Computed values

r²SCAN+rVV10 predicts that the WSi$_2$(110)/1L ZrSe$_2$ contact has a unrelaxed work of separation of 0.942 J/m², a spacing of 2.665 Å, a work function of the contact of 4.294 eV and a change of vacuum level on adding the sheet of 0.757 eV.
r²SCAN+rVV10 predicts that a film of hexagonal Cr$_2$AlC(0001) on monoclinic LaTaO$_4$(001) has a shortest distance across of 1.98 Å and an interface dipole of 1.68 eV.
r²SCAN+rVV10 gives the Ni(001)/Hf-terminated SrHfO$_3$(101) interface (remark: this method failed a lab check: a work of adhesion's change between two substrates) a work of separation of 2.12 J/m², a work of adhesion (at most twice the metal's surface energy) of 2.12 J/m² and a contact angle of 106 degrees.
r²SCAN+rVV10 with HSE06 band edges gives the ZrSiTe/1L SnS contact (remark: this method failed a lab check: a barrier's change between two contacts, against spectra) an electron barrier of 1.754 eV and a hole barrier of 0.384 eV.
r²SCAN+rVV10 predicts that a film of L10 MnPt(001) on orthorhombic Sb$_2$Se$_3$(100) (remark: this method failed a lab check: work of separation) has a work of separation of 1.63 J/m².
r²SCAN+rVV10 gives the Ru(0001)/TaSi$_2$(10$\bar{1}$1) interface (remark: this method failed its lab check) a work of separation of 4.59 J/m², a work of adhesion (at most twice the metal's surface energy) of 4.59 J/m² and a contact angle of 65 degrees.
HSE06 with r²SCAN's spin-orbit shift gives monolayer WSSe stacked on monolayer HfS$_2$ a computed lower sheet's gap of 2.007 eV and a computed upper sheet's gap of 1.904 eV.
r²SCAN+rVV10 predicts that a film of orthorhombic ScGe(010) on perovskite CaSnO$_3$(001) has a shortest distance across of 1.91 Å and an interface dipole of -0.57 eV.
DFT (r2SCAN) gives CoSi$_2$ deposited on Si(110), with Pt segregated at the interface an interface energy of 0.44 J/m².
DFT (r2SCAN) predicts that VPt$_3$ deposited on GaAs(100) has an interface energy of 0.52 J/m².
r²SCAN+rVV10 gives a film of rhombohedral YOF(01$\bar{1}$2) on β-Mo$_2$N(101), which rearranged (remark: this method missed its lab check) a static permittivity of the film's bulk crystal along the normal of 12.1 and an electronic permittivity of the film's bulk crystal along the normal of 3.31.
r²SCAN+rVV10 gives a film of hexagonal Nb$_2$GaC(10$\bar{1}$0) on cubic SrTe(100) a shortest distance across of 2.82 Å and an interface dipole of 0.91 eV.